First-principles data

Compound & Case & Method & Remark & Result \\
\hline
substitutional Sb at a site 3.8 Å below the Ir(100) surface & - & r2SCAN+rVV10 on rescaled rev-vdW-DF2 geometries & the same calculation in rev-vdW-DF2 missed its lab check on pure metals; the real surface reconstructs, unlike this one & substitution energy (Sb taken from gaseous SbH3 minus 3/2 H2, Ir returned to solid Ir) -0.17 eV \\
Pt_Si in RhSi(011) (MnP type, Si termination, depth 4.2 Å) & axes b < a < c & RPBE on rescaled rev-vdW-DF2 geometries & the same calculation in rev-vdW-DF2 missed its lab check on pure metals & substitution energy (Pt taken from solid Pt, Si returned to solid Si) 2.91 eV \\
substitutional beryllium on an tantalum site in a-Ta$_2$N & mean over sites & DFT (r2SCAN) & not checked against measurements; a learned potential made the glass & substitution energy (against bulk Be and bulk Ta) 0.74 eV \\
substitutional N at the Ru site 2.1 Å below the Al/Ru-terminated RuAl(110) surface & N relaxes off the site & BEEF-vdW on rescaled rev-vdW-DF2 geometries & the same calculation in rev-vdW-DF2 missed its lab check on pure metals & substitution energy (N taken from gaseous NH3 minus 3/2 H2, Ru returned to solid Ru) 2.58 eV; segregation energy (from the like site 4.2 Å deep, negative if this site is favored) -0.47 eV \\
Zn in place of one Rh atom 4.3 Å below the Rh(111) surface & - & BEEF-vdW on rescaled rev-vdW-DF2 geometries & the same calculation in rev-vdW-DF2 missed its lab check on pure metals & substitution energy (Zn taken from solid Zn, Rh returned to solid Rh) -0.33 eV \\
substitutional In at a site 4.4 Å below the Mo(110) surface & - & RPBE on rescaled rev-vdW-DF2 geometries & the same calculation in rev-vdW-DF2 missed its lab check on pure metals & substitution energy (In taken from gaseous InH3 minus 3/2 H2, Mo returned to solid Mo) -0.61 eV \\
O substituting for one Ru atom 0.8 Å beneath the stepped Ru(10$\bar{1}$5) surface & O relaxes off the site & RPBE on rescaled rev-vdW-DF2 geometries & the same calculation in rev-vdW-DF2 missed its lab check on pure metals; metastable, as the impurity lies lower away from the site & substitution energy (O taken from gaseous H2O minus H2, Ru returned to solid Ru) 1.44 eV; segregation energy (from the like site 3.9 Å deep, negative if this site is favored) -2.49 eV \\
substitutional N at a site 4.4 Å below the W(110) surface & N relaxes off the site & BEEF-vdW on rescaled rev-vdW-DF2 geometries & the same calculation in rev-vdW-DF2 missed its lab check on pure metals & substitution energy (N taken from gaseous NH3 minus 3/2 H2, W returned to solid W) 3.22 eV \\
Ge in place of one Mo atom 2.3 Å below the Mo/Si-terminated tetragonal MoSi2(110) surface & - & BEEF-vdW on rescaled rev-vdW-DF2 geometries & the same calculation in rev-vdW-DF2 missed its lab check on pure metals; metastable, as a structure with a displaced host atom lies lower & substitution energy (Ge taken from solid Ge, Mo returned to solid Mo) 4.15 eV; segregation energy (from the like site 4.6 Å deep, negative if this site is favored) -0.93 eV \\
substitutional Mg at the Co site 0.2 Å below the Al/Co-terminated CoAl(110) surface & Mg relaxes off the site & RPBE on rescaled rev-vdW-DF2 geometries & the same calculation in rev-vdW-DF2 missed its lab check on pure metals & substitution energy (Mg taken from solid Mg, Co returned to ferromagnetic solid Co) 0.01 eV; segregation energy (from the like site 4.1 Å deep, negative if this site is favored) -2.29 eV \\
P in place of one Ti atom in the top plane of the Si/Ti-terminated C54-TiSi2(131) surface & axes a < b < c & rev-vdW-DF2 & this method missed its lab check on pure metals; metastable, as the impurity lies lower away from the site & substitution energy (P taken from gaseous PH3 minus 3/2 H2, Ti returned to solid Ti) 0.78 eV; segregation energy (from the like site 4.6 Å deep, negative if this site is favored) -2.52 eV \\
one Mo atom replacing one Si atom 1.5 Å under the Si-terminated (011) face of IrSi & axes b < a < c & BEEF-vdW on rescaled rev-vdW-DF2 geometries & the same calculation in rev-vdW-DF2 missed its lab check on pure metals; a whole plane shifted sideways, so it may depend on the slab's size & substitution energy (Mo taken from solid Mo, Si returned to solid Si) 2.18 eV \\
substitutional Si at a site 2.2 Å below the Nb(110) surface & - & r2SCAN+rVV10 on rescaled rev-vdW-DF2 geometries & the same calculation in rev-vdW-DF2 missed its lab check on pure metals & substitution energy (Si taken from solid Si, Nb returned to solid Nb) -0.92 eV; segregation energy (from the like site 4.6 Å deep, negative if this site is favored) 0.33 eV \\
substitutional platinum on an titanium site in a-Ti$_{42}$C$_{17}$N$_{41}$ & mean over sites & DFT (r2SCAN) & not checked against measurements; a learned potential made the glass & substitution energy (against bulk Pt and bulk Ti) 4.19 eV \\
N in place of one Al atom in the top plane of the Al-terminated Al3Ta(110) surface & N relaxes off the site & RPBE on rescaled rev-vdW-DF2 geometries & the same calculation in rev-vdW-DF2 missed its lab check on pure metals & substitution energy (N taken from gaseous NH3 minus 3/2 H2, Al returned to solid Al) 2.18 eV; segregation energy (from the like site 5.3 Å deep, negative if this site is favored) -0.56 eV \\
substitutional Mo at the Si site 4.4 Å below the Co/Si-terminated CoSi(100) surface & - & r2SCAN+rVV10 on rescaled rev-vdW-DF2 geometries & the same calculation in rev-vdW-DF2 missed its lab check on pure metals; the slab may have a lower magnetic state; the clean slab may be magnetic & substitution energy (Mo taken from solid Mo, Si returned to solid Si) 2.31 eV \\
Hf on Ta's site in amorphous Ru50Ta50 & mean over sites & DFT (r2SCAN) & not checked against measurements; a learned potential made the glass; only 2 sites gave a value & substitution energy (against bulk Hf and bulk Ta) -0.32 eV \\
Pt in place of one Co atom 4.0 Å below the ferromagnetic Co(0001) surface & - & RPBE on rescaled rev-vdW-DF2 geometries & the same calculation in rev-vdW-DF2 missed its lab check on pure metals & substitution energy (Pt taken from solid Pt, Co returned to ferromagnetic solid Co) -0.19 eV \\
substitutional copper on an tantalum site in a-Ta$_{75}$Si$_{25}$ & mean over sites & PBEsol on r2SCAN geometries & not checked against measurements; a learned potential made the glass & substitution energy (against bulk Cu and bulk Ta) 0.36 eV \\
Ir substituting for one Co atom at a depth of 0.7 Å in Si-terminated CoSi$_2$(111) & - & r2SCAN+rVV10 on rescaled rev-vdW-DF2 geometries & the same calculation in rev-vdW-DF2 missed its lab check on pure metals; the thin clean slab is slightly more stable with its upper planes slid & substitution energy (Ir taken from solid Ir, Co returned to ferromagnetic solid Co) -0.54 eV; segregation energy (from the like site 3.8 Å deep, negative if this site is favored) -0.43 eV \\
substitutional rhodium on an tantalum site in a-Ta$_{50}$C$_{25}$N$_{25}$ & mean over sites & PBEsol on r2SCAN geometries & not checked against measurements; a learned potential made the glass & substitution energy (against bulk Rh and bulk Ta) 1.21 eV \\
single Pt-for-Si substitution in the terminating Ni/Si plane of NiSi(111) & axes b < a < c, Pt relaxes off the site & BEEF-vdW on rescaled rev-vdW-DF2 geometries & the same calculation in rev-vdW-DF2 missed its lab check on pure metals; a host atom moved far off its site; metastable, as a structure with a displaced host atom lies lower & substitution energy (Pt taken from solid Pt, Si returned to solid Si) 0.35 eV; segregation energy (from the like site 4.9 Å deep, negative if this site is favored) -0.87 eV \\
arsenic substituted for one aluminum atom 2.7 Å beneath the aluminum-terminated (110) surface of gamma TiAl & indices of the four-atom cell & RPBE on rescaled rev-vdW-DF2 geometries & the same calculation in rev-vdW-DF2 missed its lab check on pure metals & substitution energy (As taken from gaseous AsH3 minus 3/2 H2, Al returned to solid Al) -0.43 eV; segregation energy (from the like site 5.5 Å deep, negative if this site is favored) 0.07 eV \\
one Al atom replacing one Si atom 3.2 Å under the Si-terminated (110) face of Mo$_3$Si & - & r2SCAN+rVV10 on rescaled rev-vdW-DF2 geometries & the same calculation in rev-vdW-DF2 missed its lab check on pure metals & substitution energy (Al taken from solid Al, Si returned to solid Si) 0.25 eV \\
Pt substituting for one Ni atom at a depth of 4.3 Å in Al-terminated NiAl(100) & - & r2SCAN+rVV10 on rescaled rev-vdW-DF2 geometries & the same calculation in rev-vdW-DF2 missed its lab check on pure metals; the clean slab may be magnetic & substitution energy (Pt taken from solid Pt, Ni returned to ferromagnetic solid Ni) -0.57 eV \\
Ru on Ta's site in amorphous Ta50Si20N30 & mean over sites & DFT (r2SCAN) & not checked against measurements; a learned potential made the glass & substitution energy (against bulk Ru and bulk Ta) 0.84 eV \\
substitutional Br at a site 2.3 Å below the Pd(111) surface & - & rev-vdW-DF2 & this method missed its lab check on pure metals & substitution energy (Br taken from gaseous HBr minus ½ H2, Pd returned to solid Pd) 1.38 eV; segregation energy (from the like site 4.5 Å deep, negative if this site is favored) -0.02 eV \\
substitutional Ge at the Rh site 4.3 Å below the Al/Rh-terminated RhAl(110) surface & - & BEEF-vdW on rescaled rev-vdW-DF2 geometries & the same calculation in rev-vdW-DF2 missed its lab check on pure metals & substitution energy (Ge taken from solid Ge, Rh returned to solid Rh) 3.69 eV \\
one Cu atom replacing one Si atom 5.6 Å under the Si-terminated (021) face of ZrSi$_2$ & axes c < a < b & RPBE on rescaled rev-vdW-DF2 geometries & the same calculation in rev-vdW-DF2 missed its lab check on pure metals; run without spin, though it may be magnetic & substitution energy (Cu taken from solid Cu, Si returned to solid Si) 0.87 eV \\
W in place of one Si atom 3.1 Å below the Si-terminated PtSi(011) surface & axes b < a < c, W relaxes off the site & RPBE on rescaled rev-vdW-DF2 geometries & the same calculation in rev-vdW-DF2 missed its lab check on pure metals; a host atom moved far off its site & substitution energy (W taken from solid W, Si returned to solid Si) 2.81 eV; segregation energy (from the like site 5.1 Å deep, negative if this site is favored) -0.65 eV \\
N in place of one Si atom 5.4 Å below the Sc-terminated ScSi(010) surface & axes c < a < b, N relaxes off the site & r2SCAN+rVV10 on rescaled rev-vdW-DF2 geometries & the same calculation in rev-vdW-DF2 missed its lab check on pure metals & substitution energy (N taken from gaseous NH3 minus 3/2 H2, Si returned to solid Si) 1.77 eV \\
one Hf atom in Ti(0001) (substitutional site, top surface layer) & - & rev-vdW-DF2 & this method missed its lab check on pure metals; magnetic, but relaxed without spin & substitution energy (Hf taken from solid Hf, Ti returned to solid Ti) 0.01 eV \\